1. the reaction IrCp(CO)2(g) + 10 HCOOH(g) → Ir(s) + 17 CO(g) + 15/2 H2(g) + 5 H2O(g): CCSD(T) with measured sublimation enthalpies reaction enthalpy at 298 K 8.60 eV
2. the reaction cyclo[C(CH2CH3)(SiH3)CHCHCHCH]* → cyclo[C(CH2CH3)(SiH2)CHCHCHCH]* + H* on Si-terminated CoSi2(111): optB88-vdW//rev-vdW-DF2 (remark: not checked against measurements) reaction energy (each species adsorbed separately) -0.71 eV
3. TiAl3 (space group I4/mmm), B trapped at a vacancy of Al, the lowest of the inequivalent Al sites, B next to 4 Ti and 8 Al, including the vacancy's formation, B taken from α-rhombohedral B, removed Al referred to the pure element: PBEsol on rescaled r²SCAN geometries (remark: not checked against measurements) solution energy (without zero-point energy) 1.65 eV
4. gas-phase reaction BiCl2(NH2) → BiCl2 + NH2: a collision-limit estimate on CCSD(T)//PBE0-D3(BJ) (remark: not checked against measurements) log10 of an upper bound on the high-pressure rate constant in s⁻¹ (200 °C) -8.1, log10 of an upper bound on the high-pressure rate constant in s⁻¹ (300 °C) -3.6, log10 of an upper bound on the high-pressure rate constant in s⁻¹ (400 °C) -0.4
5. amorphous TiO2 with 4.1×10¹⁴ OH/cm², reaction O-H* + Ti(NMe2)4 → O-Ti(NMe2)3* + HNMe2 (Ti(NMe2)4 = tetrakis(dimethylamido)titanium) at a full inhibitor layer of butanethiol (bound by BuSH + OH* → C4H9S* + H2O; 2.7 per nm²), less one molecule per cell,, surface cell area 1.46 nm², p = 10 Pa: transition-state theory on optB88-vdW//r²SCAN+rVV10 (remark: not checked against measurements; one patch of a glass that a learned potential made; with estimated vibrations) log10 of the net rate per site in s⁻¹, ignoring competing reactions (150 °C) 4.2, log10 of the net rate per site in s⁻¹, ignoring competing reactions (250 °C) 4.2, log10 of the net rate per site in s⁻¹, ignoring competing reactions (350 °C) 4.1
6. tmm adsorbed on Si-terminated tetragonal WSi2(112), tmm: trimethylenemethane: RPBE//rev-vdW-DF2 (remark: the same calculation in rev-vdW-DF2 missed its lab check) formation energy (against CH4(g) and H2(g)) 3.81 eV
7. bond scission of adsorbed HCOOH that gives COOH* and H* on ruthenium (10-15): r²SCAN+rVV10//rev-vdW-DF2 (remark: not checked against measurements) reaction energy (each species adsorbed separately) -0.54 eV
8. polar orthorhombic (Pca21) Hf0.5Zr0.5O2 with Ga on 6.25% of the cation sites and compensating vacancies on 1.56% of the O sites, (111) film at +1% biaxial strain, one quasi-random Hf15Zr15Ga2O63 cell, uniform polarization reversal with the polar and spacer layers swapping roles: HSE06 on r²SCAN+rVV10 geometries calculated band gap (at the transition state) 5.31 eV
9. half-monolayer (2×1) phase of O in triply coordinated sites on Mo(110), surface Mo atom (bonded to 2 O, H and 10 Mo, and to C of the adsorbate; 1.1 Å below the adsorbate-free surface's top heavy atom) beside intact adsorbed MgCp2, surface concentration Γ = 0.89 nm⁻²: PBEsol ΔSCF on r²SCAN+rVV10 geometries (remark: its lab check passed, but had no case like this; partly dissociated, with a bond stretched by over 18%) core-level Mo 3d5/2 binding energy (from the Fermi level, calibrated to one measured line) 228.33 eV, core-level Mo 3d5/2 binding-energy shift (relative to the substrate's own line) 0.43 eV
10. trisilylamine adsorbed on bare TiN(100), coverage 0.86 per nm², intact: vdW-DF2 (remark: at best metastable, as a reacted form is lower in r2SCAN+rVV10) shortest bond from adsorbate Si to surface N 1.78 Å
11. adsorbed Mo(C6H6)2 on β-phase Mo2N(001) with a mixed Mo–N termination: rev-vdW-DF2 (remark: this method missed its lab check) adsorption energy (negative if bound) -1.70 eV, formation energy (against Mo(s), CH4(g) and H2(g)) 12.52 eV
12. N_O in amorphous In-Ga-Zn-O (In:Ga:Zn = 1:2:1), at an O site originally bonded to Ga at 1.84 Å, Zn at 1.88 Å, Ga at 1.88 Å, Fermi level at the conduction band minimum, against ½N2 and ½O2: HISS (remark: a learned potential made the glass; not checked against measurements, and a related check on crystals missed; a single hole may be bound too weakly; one site in one model; may include the glass's own relaxation) formation energy (charge 0) 4.37 eV
13. diffusion of the Al self-interstitial along the Σ3 (111)[1-10] symmetric tilt grain boundary in CsCl-type NiAl: RPBE (remark: not checked against measurements; the defect's lowest form includes an antisite, and might come apart) migration barrier (along [1-10]) 1.29 eV, migration barrier (along [11-2]) 1.29 eV, migration barrier in the easiest direction minus the bulk's 1.00 eV, migration barrier in the easiest direction minus the bulk's, plus the segregation energy -2.82 eV
14. interstitial H in non-crystalline In-Ga oxide of metal ratio In:Ga = 1:5, 180-atom cell, configuration 6, Fermi energy at the conduction band edge, ½H2 reference: DD-PBE0 (remark: a learned potential made the glass; not checked against measurements; includes a lasting rearrangement of the glass) formation energy at the most stable site (charge -1, as a hydroxyl beside two trapped electrons) -0.39 eV
15. 4H-SiC (space group P6_3mc), substitutional B on the C site next to F in an interstitial position (B_C–F_i), charge-state-specific ground-state geometry: DD-r²SCAN (remark: not checked against measurements) lowest principal value of the elastic dipole (positive if it expands the crystal) (charge +2, Fermi level at the valence band top) 5.2 eV, middle principal value of the elastic dipole (positive if it expands the crystal) (charge +2, Fermi level at the valence band top) 22.8 eV, highest principal value of the elastic dipole (positive if it expands the crystal) (charge +2, Fermi level at the valence band top) 30.2 eV
16. cyclo-CH2CH2CH2CH2CH2 adsorbed on Rh(111): r²SCAN+rVV10//rev-vdW-DF2 (remark: the same calculation in rev-vdW-DF2 missed its lab check; the slab's lower magnetic state isn't used) adsorption energy (negative if bound) -0.81 eV, formation energy (against CH4(g) and H2(g)) 3.11 eV